Calculated properties

## substoichiometric polar Pca2_1 HfO₂ with uncompensated oxygen vacancies occupying 6.25% of the O sublattice, stress-free, Hf32O60 cell, uniform polarization reversal with the polar and spacer layers swapping roles
r2SCAN+rVV10 results
remark: not checked against measurements
energy barrier for polarization reversal: 74.5 meV per formula unit
end-point energy difference of the switching path (final minus initial) at fixed dopant arrangement: 25.0 meV per formula unit
Ps along c (ΔP/2): 54.5 μC cm⁻²

## clean (111) surface of copper in comparison with amorphous SiO₂ bearing 4.1 OH per square nanometer, initial uptake of (cyclopentadienyl)tris(dimethylamido)hafnium after the inhibitor hexafluoroacetylacetone (enol) (100 Pa; a full layer wherever it stays), precursor at 10 Pa
transition-state theory on optB88-vdW//r2SCAN+rVV10 (no better than guessing on published processes) results
remark: r2SCAN+rVV10 missed its lab check on sticking probabilities; first steps on ideal surfaces, not a film's selectivity; one patch of a glass that a learned potential made; the slab has a lower form; this approach missed its lab check on selectivity; uptake on Cu(111) is rough
log10 of the ratio of the uptake rate on Cu(111) to that on SiO₂ at 150 °C: -11.8
log10 of the ratio of the uptake rate on Cu(111) to that on SiO₂ at 250 °C: -0.8
log10 of the ratio of the uptake rate on Cu(111) to that on SiO₂ at 350 °C: -1.6